## 4H-silicon carbide [No. 186], Be_Si–F_C complex, 4H polytype, charge 0, spin 1/2, on the hexagonal site of Si and the quasi-cubic site of C, about C1 symmetry, nucleus: Si with 3 C at 1.83 to 1.85 Å and 1 F at 1.85 Å, 3.45 Å from the atom with the most spin
r2SCAN on HSE06 geometries results
remark: this charge is never the stable one; the isotropic part lacks core polarization
isotropic ²⁹Si hyperfine parameter A_iso: -14.1 MHz
²⁹Si anisotropic hyperfine parameter b (with A∥ = a + 2b): -5.32 MHz

## c-silicon, In_Si–Pt_Si complex, charge 0, spin 1/2, about Cs symmetry, nucleus: Si with 3 Si at 2.32 to 2.34 Å and 1 In at 2.54 Å, 6.22 Å from the atom with the most spin
r2SCAN on HSE06 geometries results
remark: the isotropic part lacks core polarization
isotropic ²⁹Si hyperfine parameter A_iso: -24.0 MHz
²⁹Si anisotropic hyperfine parameter b (with A∥ = a + 2b): -7.09 MHz